DFT results

HfZrRh4Zn2 (P4/mmm) by r2SCAN -> G 76.8 GPa, modulus of elasticity 204 GPa, negative ratio of transverse to axial strain 0.33, mass per unit volume 11.1 g cm⁻³, bulk modulus of elasticity 196 GPa, universal anisotropy factor A_U 0.25
LiGeSe2 (#2) by r2SCAN -> G 12.4 GPa, modulus of elasticity 31.4 GPa, negative ratio of transverse to axial strain 0.26, mass per unit volume 4.14 g cm⁻³, bulk modulus of elasticity 20.6 GPa, universal anisotropy factor A_U 1.7; vs observed: LiGeSe2 (triclinic): density 4.255 g/cm³ (X-ray density)
AgC4N3 (Ima2) by r2SCAN+rVV10 -> G 4.2 GPa, modulus of elasticity 12.1 GPa, negative ratio of transverse to axial strain 0.43, mass per unit volume 2.77 g cm⁻³, bulk modulus of elasticity 21.3 GPa, universal anisotropy factor A_U 8.7
perovskite-type GdRh3B by r2SCAN -> G 89.3 GPa, modulus of elasticity 232 GPa, negative ratio of transverse to axial strain 0.30, mass per unit volume 10.7 g cm⁻³, bulk modulus of elasticity 192 GPa, universal anisotropy factor A_U 0.27
UNi2B2C (#139) by r2SCAN -> G 88.6 GPa, modulus of elasticity 231 GPa, negative ratio of transverse to axial strain 0.31, mass per unit volume 10 g cm⁻³, bulk modulus of elasticity 197 GPa, universal anisotropy factor A_U 0.27
Cr3Co2N (#213) by r2SCAN -> G 108 GPa, modulus of elasticity 268 GPa, negative ratio of transverse to axial strain 0.25, mass per unit volume 7.34 g cm⁻³, bulk modulus of elasticity 176 GPa, universal anisotropy factor A_U 0.14
TbMnGe (#62) by r2SCAN -> G 59.8 GPa, modulus of elasticity 144 GPa, negative ratio of transverse to axial strain 0.21, mass per unit volume 7.90 g cm⁻³, bulk modulus of elasticity 81.5 GPa, universal anisotropy factor A_U 0.29
Ba3In2MoO9 (P-3m1) by r2SCAN -> G 75.4 GPa, modulus of elasticity 192 GPa, negative ratio of transverse to axial strain 0.27, mass per unit volume 6.77 g cm⁻³, bulk modulus of elasticity 141 GPa, universal anisotropy factor A_U 0.00
CaYSb (#139) by r2SCAN+rVV10 -> G 37.7 GPa, modulus of elasticity 91.4 GPa, negative ratio of transverse to axial strain 0.21, mass per unit volume 4.85 g cm⁻³, bulk modulus of elasticity 52.1 GPa, universal anisotropy factor A_U 0.40
GaTi8N4 (#87) by r2SCAN -> G 74.2 GPa, modulus of elasticity 196 GPa, negative ratio of transverse to axial strain 0.32, mass per unit volume 5.20 g cm⁻³, bulk modulus of elasticity 181 GPa, universal anisotropy factor A_U 8.1
Ba7In4 (#187) by r2SCAN -> G 6.0 GPa, modulus of elasticity 16.1 GPa, negative ratio of transverse to axial strain 0.36, mass per unit volume 4.72 g cm⁻³, bulk modulus of elasticity 18.7 GPa, universal anisotropy factor A_U 4.7
Sc12Co6Zn (#204) by r2SCAN -> G 32.3 GPa, modulus of elasticity 84.4 GPa, negative ratio of transverse to axial strain 0.31, mass per unit volume 4.46 g cm⁻³, bulk modulus of elasticity 72.6 GPa, universal anisotropy factor A_U 0.26